First-principles data

Calculations on ZrPCl [P3m1] ((0001) plane strained biaxially by +1.6%) with GW (G0W0 from PBE) yield a calculated smallest direct gap of 2.660 eV. Calculations on Mn8Y3C6 [Fmmm] with DFT-PBE yield a largest spin moment on one atom of 1.640 μB. With HSE06@PBE, we obtain for Zn6K2O7 [P42/mnm] a calculated smallest direct gap of 2.574 eV. Calculations on MoTiCa2O6 [P4/mmm] with CHGNet 0.3.0 (machine-learned potential) yield a volume of 12.5 Å³ per atom. Calculations on scandium aluminate [R3c] ((0001) plane strained biaxially by -1.6%) with DFT-PBEsol yield a lattice constant a of 4.986 Å, a lattice constant c of 13.34 Å, a density of 4.161 g/cm³, a mean distance to the nearest neighbour of 1.897 Å, a shortest distance from O to its first shell of neighbours of 1.862 Å and a longest distance from O to its first shell of neighbours of 2.175 Å. As measured, unstrained ScAlO3 (perovskite, Pnma) has a density of 4.28 g/cm³. Calculations on Zn3S2Se [P3m1] with DFT-PBE yield an electron effective mass of 0.15 electron masses. Calculations on Si5GeN8 [Cc] with DFT-r2SCAN yield an electron effective mass of 0.50 electron masses. With PBE+D3(BJ), we obtain for CoRuBr6 [P-31m] a formation energy of -0.52 eV per atom. With DFT-r2SCAN, we obtain for MoTi2N3 [Immm] (pressure: 12 GPa) a lattice constant a of 2.948 Å, a lattice constant b of 4.216 Å, a lattice constant c of 9.041 Å, a density of 6.906 g/cm³ and a mean distance to the nearest neighbour of 2.077 Å. Calculations on PtNi3 [R-3m] (with the lattice vectors of Ni3Fe) with DFT-PBEsol yield a mean distance to the nearest neighbour of 2.386 Å and a mean distance from the Pt site to its 12 nearest neighbours of 2.516 Å. With CHGNet 0.3.0 (machine-learned potential), we obtain for a 2D sheet of SnTaS4 (uniaxial strain εyy = -0.75%, y in-plane and ⊥ shortest lattice vector) an energy relative to the unstrained cell of 0.248 meV/atom and a uniaxial stress, positive in tension of -0.252 N/m. With MACE-MPA-0 (machine-learned potential), we obtain for Zr2CaBaO6 [Imm2] a volume of 14.5 Å³ per atom. With rigid-ion Morse (force field), we obtain for SnSi3O8 [Immm] (remark: without LO-TO splitting) a highest zone-center phonon of 1051 cm⁻¹. Calculations on Na6AsPSe8 [P-4] (+0.75% biaxial strain in the (001) plane) with HSE06@PBE yield a calculated band gap of 1.52 eV. With mBJ, we obtain for ZnNaCO3F [P-6m2] (pressure: 6 GPa) (remark: doubtful) a hole mass (harmonic mean over directions) of 3.944 m_e. With DFT-PBE, we obtain for wurtzite aluminium phosphide ((0001) plane strained biaxially by +2%) (remark: without LO-TO splitting) a highest zone-center phonon of 416 cm⁻¹.